Calculated properties

Crystal, Symmetry, System, Theory, Density of states within about 0.4 eV of the Fermi level [states/eV per atom]
Al2TaSr3O9, P-3m1, "germanium dopant on an aluminum site, site fraction 1/6", PBEsol, 0.305
Pt2Ge, I4/mmm, "antimony dopant on a germanium site, site fraction 1/8", PBEsol, 0.279
SnTi3, Pm-3m, "cadmium dopant on a tin site, site fraction 1/8", HSE06, 0.909
PtS, Fm-3m, -, LDA, 0.481